According to r²SCAN, an O atom (bonded to 3 Ga and 1 Zn at 1.86 to 2.08 Å) in amorphous GaZnO_x (Ga/Zn = 5/1) (defect-free, quenched sample 2) (remark: such values missed their lab check; a learned potential made the glass) has a quadrupole coupling C_Q of ¹⁷O of -1.34 MHz and a field-gradient asymmetry η of 0.69.
According to transition-state theory with Eckart tunneling on r2SCAN-D4//ωB97X-D3(BJ), gas-phase abstraction from Al(C2H5)3 by OH to form Al(C2H4)(C2H5)2 and H2O (remark: in ωB97M-V at 300 °C it's limited by collisions, so only an upper bound; overstated, as the saddle lies below the reactants; the pair may be trapped as a complex) has a log10 of the rate constant in cm³ molecule⁻¹ s⁻¹ (100 °C, high-pressure limit) of -9.2, a log10 of the rate constant in cm³ molecule⁻¹ s⁻¹ (200 °C, high-pressure limit) of -9.2, a log10 of the rate constant in cm³ molecule⁻¹ s⁻¹ (300 °C, high-pressure limit) of -9.1 and a log10 of the rate constant in cm³ molecule⁻¹ s⁻¹ (400 °C, high-pressure limit) of -9.1.
According to PBE0-D3(BJ), the gas-phase reaction InH2(tBu) → InH3 + Me2C=CH2 (remark: not checked against measurements) has an activation enthalpy at 298 K (one step) of 143.1 kJ/mol and an activation entropy at 298 K and 1 bar (one step) of -18 J/(mol K).
According to RPBE//r2SCAN+rVV10, the reaction Hf(tfac)3* + Htfac(g) → Hf(tfac)4* + H* (on O) (tfac = trifluoroacetylacetonate) at a top Hf atom (originally bonded to 6 O) on adsorbate-free m-HfO2(-111) (1.31 nm² cell) (remark: not checked against measurements; a state may be metastable; crowded by its periodic images) has a reaction energy of the ligand's uptake of -0.16 eV.